Calculated properties

## NaLiMnI4 [I-4]
r2SCAN results
orientationally averaged effective hole mass (harmonic average): 1.238 m0
GH: 2.37 GPa
aggregate Young's modulus Y (VRH): 6.44 GPa
elastic tensor component C11: 10.16 GPa
elastic tensor component C12: 4.94 GPa
elastic tensor component C13: 7.01 GPa

## Pu4SO3F4 [I-42m]
BEEF-vdW results
remark: doubtful: it includes the strain energy of another functional's geometry
excess enthalpy over a mechanical mixture of P4/nmm PuOF and P4/nmm PuSF: 85.19 meV/atom